Crystal; Space group; System; experimental value; Functional; Remark; Result
nickel phosphorus trisulfide (NiPS3); C2/m; neutral S monovacancy (V_S) (site 2 of 2), 30-atom host supercell; -; vdW-DF2; -; "total spin moment ms of the cell 0.000 μB; largest atomic spin magnetic moment 1.155 μB"
FeCoPtNi; P4mm; -; -; EAM (force field); -; "elastic tensor component C44 103.1 GPa; Hill-averaged Poisson ratio 0.377; longitudinal sound velocity vl (polycrystalline) 4.284 km s⁻¹; S-wave velocity of the polycrystalline material 1.907 km s⁻¹; elastic Debye temperature θD 281.0 K"
α-quartz GeO2; P3121; H substituting for O, 1 in 18; -; SevenNet-l3i5 (machine-learned potential); -; substitution energy E_sub 3.66 eV
hexagonal close-packed nickel(0001) surface; -; 16.3 Å slab; Ni (Fm-3m): mean surface energy 1.81 J/m² (solid-vapor, at the melting point); SevenNet-0 (machine-learned potential); -; specific surface energy 1.67 J/m²
CsCl-type RbBr; Pm-3m; (110) surface, 17.3 Å film; bulk RbBr (NaCl structure, Fm-3m): band gap 7.2 eV; PBE0@PBE; -; theoretical direct gap Eg,dir 5.633 eV
CdTe; R3m; under +1% of biaxial strain in the (111) plane; unstrained CdTe (F-43m): band gap 1.47 eV (direct); DFT (LDA); -; "theoretical largest energy gap near the Fermi level 0.530 eV; theoretical energy gap between occupied and unoccupied states 0.530 eV"
Al5PAs4(11-20) surface; R3m; 8.0 Å slab; -; hybrid DFT (HSE06); -; theoretical band gap 1.88 eV
CaMn2PAs; P3m1; (11-20) surface, 3.7 Å film; -; DFT (r2SCAN); -; total magnetic moment per atom 1.39 μ_B/atom
Ca2ZnSn; Amm2; -; -; DFT (LDA); doubtful: it includes the strain energy of another functional's geometry; ΔHf -0.46 eV/atom
IrNiSi2; Pmc2_1; -; -; DFT-PBE; -; bulk elastic modulus 187 GPa
Mg2Zn2S3Se; P3m1; -; -; DFT (r2SCAN); doubtful: it includes the strain energy of another functional's geometry; ΔHf -1.27 eV/atom
Nb2AsP(010) surface; Pc; 4.8 Å slab; -; DFT-PBEsol; -; "⟨dNN⟩ 2.509 Å; slab thickness between the outermost nuclei 4.028 Å; smallest interatomic separation 2.433 Å"
GeSSe; P-3m1; neutral S-on-Ge antisite (next to 6 Se), 54-atom cell; -; r2SCAN+D3(BJ); -; DOS near EF (about ±0.4 eV) 0.140 states/eV per atom
La3Mg(111) surface; Pm-3m; 14.5 Å slab; -; optB88-vdW; doubtful: it includes the strain energy of another functional's geometry; specific surface energy 0.97 J/m²
Al3GaAs4; Cm; -; -; DFT (LDA); doubtful; V/N 22.4 Å³/atom
Ca3PbF8; Cmmm; substitutional Cl impurity at the F site (Cl_F) (next to 3 Ca, 6 F and 1 Pb), 1/16 substitution; -; DFT-PBEsol; doubtful: it includes the strain energy of another functional's geometry; substitution energy E_sub 3.09 eV